First-principles data

Al$_2$InB$_2$N$_5$ [Imm2], uniaxial strain ε = -1.5% along [001] by DSH → theoretical electronic band gap 4.3 eV
ZnAuCsSe$_2$ [Cmme], [001], [100] shear strain component = +1.12% by r2SCAN → ΔE vs. the undeformed cell 0.157 meV atom⁻¹, stress in shear 0.155 GPa
TeS$_2$ [P-3m1], (0001) plane strained biaxially by +3%, remaining dimensions unchanged by rev-vdW-DF2 → ΔE vs. the undeformed cell 15.54 meV atom⁻¹, average in-plane stress (tensile positive) 3.204 GPa
PtRb$_2$Se$_2$ [Immm], +2.4% (100) biaxial strain by SOGGA → theoretical electronic band gap 0.9 eV